First-principles data

| Crystal | Symmetry | System | measured | Method | Remark | Result |
|---|---|---|---|---|---|---|
| cubic AsS2 | Pa-3 | - | - | vdW-DF3-opt2 | - | formation energy from the elements 0.07 eV atom⁻¹ |
| SrPdSn3 | I4mm | - | - | HSE06 | - | B0 63 GPa |
| tetragonal palladium tin telluride Pd5SnTe2 | I4/mmm | - | - | LDA (VWN) | - | DOS near EF (about ±0.2 eV) 0.361 states/eV per atom |
| rhombohedral AlAs2B4Sb3 | R3m | - | - | PBEsol | - | V/N 17.7 Å3/atom |
| tetragonal scandium titanium phosphide ScTiP2 | P4/mmm | - | - | HSE06 | - | computed band-gap energy 0.00 eV |
| MoSnPt3Se10 | P3m1 | - | - | r2SCAN+rVV10 | - | mass per unit volume 7.892 g cm⁻³; nearest-neighbor distance averaged over all atoms 2.558 angstrom; a 3.685 angstrom; cell parameter along the c axis 28.43 angstrom; average distance from the Mo site to its 6 nearest neighbors 2.600 angstrom |
| triclinic C14H22Cl2Cu2N4O2 | P-1 | at 6 GPa | - | HSE06+D3(BJ) | doubtful: the cell isn't fully relaxed | computed band-gap energy 1.45 eV |
| FePbSi | Ima2 | - | - | r2SCAN | not the ground state; doubtful: it includes the strain energy of another functional's geometry | formation energy from the elements 0.44 eV atom⁻¹ |
| rhombohedral Sc-Pt-Co-Ga compound Sc4PtCo2Ga | R-3m | - | - | PET-OMat-S (machine-learned potential) | without LO-TO splitting | top zone-centre optical mode 254 cm^-1 |
| tetragonal strontium indium sulfide SrIn2S4 | I422 | - | - | HSE06 | - | mass per unit volume 4.010 g cm⁻³; nearest-neighbor distance averaged over all atoms 2.582 angstrom; a 7.548 angstrom; cell parameter along the c axis 6.478 angstrom; average distance from the In site to its 4 nearest neighbors 2.475 angstrom |
| tetragonal As2GePb | P-4m2 | - | - | PET-OMat-S (machine-learned potential) | doubtful: the cell is unstable against strain in DFT | elastic modulus C11 40.30 GPa; elastic modulus C12 24.37 GPa; elastic modulus C13 43.72 GPa; elastic modulus C33 77.22 GPa; elastic modulus C44 -19.83 GPa |
| cubic Hf-Fe-Zr compound HfFe4Zr | F-43m | - | - | HSE06 | - | DOS near EF (about ±0.2 eV) 0.278 states/eV per atom; spin polarization around the Fermi energy 76.62 %; max. atomic spin moment ms 2.937 μB |
| triclinic zinc mercury telluride Zn2HgTe3 | P1 | -1.2% uniaxial strain along [001] | - | PBEsol | doubtful: the gap is so narrow that the bands may be inverted | conduction-band effective mass 0.08 m_e |
| trigonal Cd2Hg4S3Se3 | P3m1 | - | - | r2SCAN | without LO-TO splitting | top zone-centre optical mode 275 cm^-1 |
| orthorhombic W-Rh compound WRh | Pmma | - | - | PBEsol | - | V/N 14.4 Å3/atom |
| monoclinic CdCu2GeS2Se2 | C2 | - | - | HSE06 | - | formation energy from the elements -0.50 eV atom⁻¹ |
| orthorhombic GeNO2Sc | Imma | - | - | HSE06 | - | computed Eg (direct) 2.543 eV; median optical transition energy E_med 8.545 eV |
| tetragonal Ru-Pt-Ni-Al compound Ru3PtNiAl5 | P4mm | - | - | optPBE-vdW | - | computed band-gap energy 0.00 eV |
| tetragonal platinum indium germanide Pt5InGe | P4/mmm | - | - | r2SCAN-L | - | DOS near EF (about ±0.2 eV) 0.457 states/eV per atom |
| monoclinic Nb-Rh compound Nb5Rh | C2/m | - | - | MACE-MPA-0 (machine-learned potential) | - | frequency of the lowest Γ-point optical mode (negative values denote imaginary frequencies) 114.9 cm^-1 |
| orthorhombic BaBrSe | Immm | - | - | PET-OMAD-S (machine-learned potential) | - | V/N 35.3 Å3/atom |
| PbNiC2O6 | R-3m | - | - | r2SCAN | - | formation energy from the elements -1.40 eV atom⁻¹ |
| pyrite-type O2Pb | - | +3% uniaxial strain along [111] | unstrained O2Pb (phase not stated): density = 9375 kg/m³ (tetragonal) | r2SCAN | - | a 5.403 angstrom; mass per unit volume 10.08 g cm⁻³; nearest-neighbor distance averaged over all atoms 2.190 angstrom; shortest bond length from Pb to its first coordination sphere 2.178 angstrom; maximum first-shell bond length around lead 2.246 angstrom; mean transverse normal strain -0.814 % |
| tetragonal zirconium selenide Zr5Se4 | I4/m | - | - | MACE-MPA-0 (machine-learned potential) | - | V/N 22.4 Å3/atom |
| tetragonal tantalum iridium phosphide Ta4Ir5P5 | I-4 | - | - | PBE0-1/3 | - | computed band-gap energy 2.87 eV |
| GeBr4 | I-42m | at 1.5 GPa | - | r2SCAN+D3(BJ)-ATM | - | hole effective mass (harmonic mean over directions) 1.542 m_e |
| rhombohedral C4Cl6 | R-3m | at 4.5 GPa | - | r2SCAN+D3(BJ) | - | hole effective mass (harmonic mean over directions) 1.164 m_e |
| orthorhombic silver oxide Ag2O3 | Fdd2 | +1.12% shear strain between [010] and [001] | - | PBEsol | - | strain energy per atom 0.242 meV per atom; stress in shear 0.560 GPa |
| orthorhombic tantalum cadmium nitride Ta3CdN | Cmcm | - | - | MACE-MPA-0 (machine-learned potential) | - | V/N 15.7 Å3/atom |
| monoclinic Cu2Ni2O6Te | C2/m | - | - | PBEsol | - | DOS near EF (about ±0.4 eV) 0.280 states/eV per atom; spin polarization around the Fermi energy 21.88 %; max. atomic spin moment ms 1.461 μB |
| orthorhombic zirconium cobalt silicide ZrCoSi | Pnma | +1.5% biaxial strain in the (100) plane | - | HISS | - | computed band-gap energy 0.00 eV |
| cubic niobium iridium silicide NbIrSi | F-43m | - | - | PBEsol | - | frequency of the lowest Γ-point optical mode (negative values denote imaginary frequencies) 234.8 cm^-1; refractive index difference ne − no 0.000 |